{"compound": "trigonal Ta₄NbVN₆", "space_group": "P3, trigonal", "method": "BLYP", "formation energy per atom [eV/atom]": -1.30}